When CdSnGe₂O₇ in C2 is calculated with r2SCAN, the formation enthalpy is -1.77 eV/atom.
We ran PBE on AsSbSTe₂(010) in C2/m (4.0 Å thick film) and found that its surface energy is 0.07 J/m^2.
When a sheet of 1T-SnSe2 in P-3m1 (1 layer) is calculated with PBE+D3, the calculated direct gap E_g,dir is 1.119 eV. Measurements on bulk SnSe2 (CdI2 type, P-3m1) find a smallest direct gap of 1.62 eV (single crystal, 300 K, forbidden direct transitions, optical absorption edge).
When CsKS(110) in F4̄3m (8.2 Å thick film) is calculated with PBE+D3(BJ) (remark: doubtful: it includes the strain energy of another functional's geometry), the surface energy is 0.29 J/m^2.
We ran HSE06 on Cu₂SnS₃(010) in Cc (17.1 Å thick film) and found that its electron affinity (EA) is 4.74 eV.
We ran PBEsol on Al on the Si site (site 9 of 9) in SnSi₃ in P1 (1 of 18 replaced) and found that its density of states within about 0.4 eV of the Fermi energy is 0.160 states/eV per atom.
We ran PET-OMat-S (machine-learned potential) on Cd₂AsCl(112̄0) in R3m (4.4 Å thick film) and found that its surface energy is 0.09 J/m^2.
We ran PBEsol on BaIn₂SiGe(100) in I4mm (9.2 Å thick film) and found that its average distance from each atom to its closest neighbor is 2.839 Å, its film thickness (nucleus to nucleus) is 7.544 Å and its minimum distance between any two atoms is 2.570 Å.
We ran rSCAN on a neutral Mg vacancy (site 3 of 3) in Mg5ZnO6 in C2/m (24-atom cell) and found that its net spin magnetization integrated over the cell is 2 μB and its largest on-site spin moment is 0.253 μB.
When PbCdSSe(112̄0) in R3m (10.4 Å thick film) is calculated with PBEsol, the average distance from each atom to its closest neighbor is 2.599 Å, the film thickness (nucleus to nucleus) is 8.749 Å and the minimum distance between any two atoms is 2.477 Å.
We ran r2SCAN+rVV10 on an atomically thin sheet of ZrSe₃ in P2₁/m (1L) (remark: doubtful: it includes the strain energy of another functional's geometry) and found that its formation enthalpy is -1.19 eV/atom.
When the neutral Cd vacancy (site 1 of 2) in MgCd₂Zn₃O₆ in Cm (36-atom supercell) is calculated with r2SCAN, the net spin magnetization integrated over the cell is 2 μB and the largest on-site spin moment is 0.372 μB.
We ran PBE on W substituting for Mo in MoGeSi in I4mm (1 in 9) and found that its unit-cell edge length a is 3.278 Å, its c-axis lattice parameter is 8.084 Å, its average nearest-neighbor distance at the 10-coordinate dopant site is 2.680 Å and its ΔV/V (per-atom volumes) is 0.075 %.
When Ga₃Al₃N₅As in Cm is calculated with PBEsol, the density of states within about 0.4 eV of the Fermi energy is 0.049 states/eV per atom.
We ran PBEsol on half-Heusler YNiBi(110) (13.5 Å thick film) and found that its valence band maximum below the vacuum level is 3.34 eV.
When Co₃ZnSi₅(112̄0) in P3m1 (5.7 Å thick film) is calculated with WC (remark: doubtful: it includes the strain energy of another functional's geometry), the surface energy is 1.90 J/m^2.